First-principles data

Calculations on Ba2ZnO2Br2 in C2/m with r²SCAN+D3(BJ)-ATM (remark: doubtful) yield a directionally averaged hole effective mass (harmonic mean) of 2.971 m₀. With PET-OMat-S (machine-learned potential), we obtain for Hf<sub>2</sub>RhNiCu<sub>2</sub>Al<sub>2</sub> in P-4m2 an E<sub>f</sub> of -0.56 eV/atom.